First-principles data

Q: What does r²SCAN give for Al in place of Si at the WSi2(110) (tetragonal) / TiN(111) (N-terminated) coincidence interface (on the most strongly compressed Si site, 0.71 nm²/solute, 4:9 matched surface cells, rotated 0.2°, TiN strained by 1.2%/0.4%) (remark: not checked against measurements; an idealized interface, with no sites tried inside the TiN)?
A: The segregation energy from a substitutional site in bulk WSi2 (negative if bound) is -0.66 eV.

Q: What does r²SCAN give for Sb replacing Si at the (114)[1-10] STGB in C11b WSi2 (Si substitutional site, 3.1 Å off the boundary plane, 1 solute/0.82 nm²) (remark: not checked against measurements)?
A: The segregation energy from a substitutional site in bulk WSi2 (negative if bound) is -0.20 eV.